{"compound": "tetragonal ScBi₅Ga₂O₂", "space_group": "No. 139", "method": "PBEsol", "ΔHf [eV atom⁻¹]": -0.4}
{"compound": "monoclinic LiSe₈", "space_group": "No. 12", "method": "rVV10", "near-Fermi-level density of states (DOS, window half-width ≈ 0.2 eV) [states/eV per atom]": 0.292}
{"compound": "Sb8Te3S9", "space_group": "Pm", "method": "rVV10", "average electron effective mass [m_e]": 0.32}
{"compound": "orthorhombic KTlCu₂Cl₄", "space_group": "No. 23", "method": "LDA", "volume [Å³ per atom]": 23}
{"compound": "orthorhombic Zr₂TiAg₃Zn₃In₃", "space_group": "No. 35", "method": "MACE-MPA-0 (machine-learned potential)", "vt (polycrystal) [km s⁻¹]": 1.948, "θD^el [K]": 245.0}
{"compound": "tetragonal Ta₂ZrVN₄", "space_group": "No. 99", "method": "MACE-MPA-0 (machine-learned potential)", "remark": "not the ground state", "second-order elastic constant C44 [GPa]": 70.20, "Voigt-Reuss-Hill Poisson ratio ν_VRH": 0.351, "longitudinal sound velocity vl (polycrystalline) [km s⁻¹]": 6.375, "vt (polycrystal) [km s⁻¹]": 3.050, "θD^el [K]": 462.0}
{"compound": "tetragonal Cu₂CdTiS₄", "space_group": "No. 121", "system": "-0.5% uniaxial deformation along [100]", "method": "r2SCAN", "remark": "doubtful", "orientationally averaged electronic relative permittivity εr,∞": 9.590, "polarization-averaged long-wavelength refractive index": 3.097}
{"compound": "MgAgPdZn", "space_group": "F-43m", "method": "MACE-MPA-0 (machine-learned potential)", "volume [Å³ per atom]": 16}
{"compound": "BaMg2PAs", "space_group": "P3m1", "method": "HSE06", "volume [Å³ per atom]": 26}
{"compound": "B2 ruthenium monosilicide", "system": "-3.6% uniaxial deformation along [111]", "method": "HSE06", "lowest optical phonon frequency at Γ (imaginary shown as negative) [cm^-1]": 186.5}
{"compound": "monoclinic W₂TaMo₃", "space_group": "No. 10", "method": "r2SCAN", "near-Fermi-level density of states (DOS, window half-width ≈ 0.2 eV) [states/eV per atom]": 0.386, "direction-averaged ωp [eV]": 7.144, "direction-averaged resistivity scaling figure of merit (ρ0λ) [10⁻¹⁶ Ω m²]": 8.774}
{"compound": "monoclinic LiCuGa₂Se₂S₂", "space_group": "No. 5", "system": "(010) biaxial strain, ε = -2.4%", "method": "DD-RSH-CAM", "calculated energy band gap [eV]": 3.1}